Simulation summary

| Formula | System | Functional | Remark | Transition level above valence band of amorphous In2O3 (+3/+2) [eV] |
|---|---|---|---|---|
| In-site Ti near the a-HfO2/a-In2O3 interface | 3.0 angstroms inside the In2O3 (amorphous) from interface 1 | DFT (r2SCAN) | one site in one model; a metastable level in HSE06; the glass itself may hold the carrier; involves a charge at which the stack's own anions bond to each other | 0.88 |